DFT results

aluminum in Fm-3m, substitutional-interstitial Cu-N pair (Cu on the Al site), 108-atom host supercell | PBEsol on rescaled r2SCAN geometries (remark: not checked against measurements; may not be converged with the k-mesh; only an order of magnitude, with no vibrational entropy) | log10 of the equilibrium pairing constant (the pairs' concentration over the product of the lone atoms', all per host atom, in dilute solution at 100 °C): 1.2 | log10 of the equilibrium pairing constant (the pairs' concentration over the product of the lone atoms', all per host atom, in dilute solution at 400 °C): 1.2
ruthenium aluminide in Pm-3m, substitutional-interstitial Ti-N pair (Ti on the Al site), isostructural with CsCl, 108 atomic sites per supercell | PBEsol on rescaled r2SCAN geometries (remark: not checked against measurements; only an order of magnitude, with no vibrational entropy) | log10 of the equilibrium pairing constant (the pairs' concentration over the product of the lone atoms', all per host atom, in dilute solution at 100 °C): 6.6 | log10 of the equilibrium pairing constant (the pairs' concentration over the product of the lone atoms', all per host atom, in dilute solution at 400 °C): 3.9
niobium in Im-3m, substitutional-interstitial Ti-O pair (Ti on the Nb site), 108-atom host supercell | RPBE on rescaled r2SCAN geometries (remark: not checked against measurements; only an order of magnitude, with no vibrational entropy) | log10 of the equilibrium pairing constant (the pairs' concentration over the product of the lone atoms', all per host atom, in dilute solution at 100 °C): 6.8 | log10 of the equilibrium pairing constant (the pairs' concentration over the product of the lone atoms', all per host atom, in dilute solution at 400 °C): 3.9
nickel monosilicide in Pnma, defect complex of Ge_Si with off-centre O_Ni, isostructural with MnP, 96 atomic sites per supercell | DFT (r2SCAN) (remark: not checked against measurements; may include binding to the vacancy beside O; only an order of magnitude, with no vibrational entropy) | log10 of the equilibrium pairing constant (the pairs' concentration over the product of the lone atoms', all per host atom, in dilute solution at 100 °C): 4.1 | log10 of the equilibrium pairing constant (the pairs' concentration over the product of the lone atoms', all per host atom, in dilute solution at 400 °C): 2.5
ruthenium in P63/mmc, substitutional-interstitial Al-N pair (Al on the Ru site), 96-atom host supercell | PBEsol on rescaled r2SCAN geometries (remark: not checked against measurements; the interaction reaches far, so further shells and periodic images may matter; only an order of magnitude, with no vibrational entropy) | log10 of the equilibrium pairing constant (the pairs' concentration over the product of the lone atoms', all per host atom, in dilute solution at 100 °C): 6.1 | log10 of the equilibrium pairing constant (the pairs' concentration over the product of the lone atoms', all per host atom, in dilute solution at 400 °C): 3.8
molybdenum in Im-3m, interstitial-interstitial C–O complex, 108-atom host supercell | DFT (r2SCAN) (remark: not checked against measurements; the interaction reaches far, so further shells and periodic images may matter; only an order of magnitude, with no vibrational entropy) | log10 of the equilibrium pairing constant (the pairs' concentration over the product of the lone atoms', all per host atom, in dilute solution at 100 °C): 6.9 | log10 of the equilibrium pairing constant (the pairs' concentration over the product of the lone atoms', all per host atom, in dilute solution at 400 °C): 4.2
Cu in Fm-3m, Mg-Mg pair (Mg on Cu's site), 108-site supercell | RPBE on rescaled r2SCAN geometries (remark: not checked against measurements; only an order of magnitude, with no vibrational entropy) | log10 of the equilibrium pairing constant (the pairs' concentration over the product of the lone atoms', all per host atom, in dilute solution at 100 °C): 1.3 | log10 of the equilibrium pairing constant (the pairs' concentration over the product of the lone atoms', all per host atom, in dilute solution at 400 °C): 1.3